1. Fe<sub>2</sub>Co<sub>5</sub> (100) [C2/m, no. 12], film thickness 7.9 Å: DFT (PBE) mean NN distance 2.417 Å, separation of the film's two opposite outermost atomic planes 6.940 Å, smallest interatomic separation 2.361 Å
2. TiSnSSe<sub>3</sub> [Pm, no. 6], sheet, 1L: PBE+D3(BJ) mean NN distance 2.540 Å, vertical height h between the lowest and highest atoms 3.174 Å, a 3.571 Å, b-axis lattice constant 6.518 Å
3. YCl3 [C2/m], sheet, 2 layers: PBE+D3(BJ) mean NN distance 2.642 Å, vertical height h between the lowest and highest atoms 8.983 Å, average layer spacing d<sub>avg</sub> 5.998 Å
4. BeO (001) [P4<sub>2</sub>/mnm, no. 136], film thickness 4.0 Å: DFT (PBEsol) mean NN distance 1.577 Å, separation of the film's two opposite outermost atomic planes 2.664 Å, smallest interatomic separation 1.568 Å
5. WMoTe4 [C2/m], sheet, 1 layer: PBE+D3(BJ) mean NN distance 2.722 Å, vertical height h between the lowest and highest atoms 3.644 Å, a 3.506 Å, b-axis lattice constant 6.074 Å
6. Fe<sub>2</sub>CoNi (110) [Pmmm, no. 47], film thickness 6.2 Å: DFT (PBE) mean NN distance 2.415 Å, separation of the film's two opposite outermost atomic planes 4.213 Å, smallest interatomic separation 2.357 Å
7. CdHgSSe (11-20) [P3m1, no. 156], film thickness 6.5 Å: DFT (PBE) mean NN distance 2.550 Å, separation of the film's two opposite outermost atomic planes 4.768 Å, smallest interatomic separation 2.471 Å
8. D023 HfAl<sub>3</sub> (100), film thickness 4.0 Å: DFT (PBE) mean NN distance 2.709 Å, separation of the film's two opposite outermost atomic planes 2.871 Å, smallest interatomic separation 2.589 Å
9. WMoSeSTe<sub>2</sub>, sheet: DFT (r2SCAN) mean NN distance 2.537 Å, vertical height h between the lowest and highest atoms 3.520 Å, a 6.801 Å, b-axis lattice constant 6.803 Å, avg. distance from S to its 3 NNs 2.428 Å, avg. distance from Se to its 3 NNs 2.559 Å
10. alpha-quartz BeF<sub>2</sub> (0001) [P3<sub>1</sub>21, no. 152], film thickness 7.0 Å: DFT (r2SCAN) mean NN distance 1.488 Å, separation of the film's two opposite outermost atomic planes 6.115 Å, smallest interatomic separation 1.401 Å
11. ZrTiN (100) [Cmmm, no. 65], film thickness 3.5 Å: DFT (PBEsol) mean NN distance 2.101 Å, separation of the film's two opposite outermost atomic planes 2.529 Å, smallest interatomic separation 2.017 Å
12. rock-salt ScS (110) [Fm-3m, no. 225], film thickness 10.9 Å: DFT (PBEsol) mean NN distance 2.520 Å, separation of the film's two opposite outermost atomic planes 9.311 Å, smallest interatomic separation 2.431 Å
13. CuSe [F-43m], (110) surface, 9.6 Å film: DFT (PBEsol) mean NN distance 2.322 Å, separation of the film's two opposite outermost atomic planes 7.820 Å, smallest interatomic separation 2.309 Å
14. ordered Ta<sub>0.5</sub>Nb<sub>0.5</sub>P (100) [Imm2, no. 44], film thickness 5.0 Å: DFT (PBEsol) mean NN distance 2.441 Å, separation of the film's two opposite outermost atomic planes 3.351 Å, smallest interatomic separation 2.362 Å
15. Ge<sub>3</sub>STe<sub>2</sub> (010) [Cm, no. 8], film thickness 6.1 Å: DFT (PBEsol) mean NN distance 2.544 Å, separation of the film's two opposite outermost atomic planes 4.123 Å, smallest interatomic separation 2.229 Å
16. Co<sub>2</sub>NiSi<sub>6</sub> (10-10) [P-3m1, no. 164], film thickness 13.0 Å: DFT-LDA mean NN distance 2.263 Å, separation of the film's two opposite outermost atomic planes 11.75 Å, smallest interatomic separation 2.234 Å